First-principles data

A C atom (in a molecule with no bond to the surface; bonded to 2 H and 2 C; one of 2 alike) of intact adsorbed BuPO3H2 on amorphous SiO2 with 4.1 Si-CH3 per nm² (coverage 0.69 per nm²) was studied in PBEsol ΔSCF on r²SCAN+rVV10 geometries (remark: its lab check passed, but had no case like this; one small patch, and a learned potential made the glass), where its core-level C 1s binding energy (from the vacuum level of the adsorbate-free surface, calibrated to one measured line) equals 289.82 eV.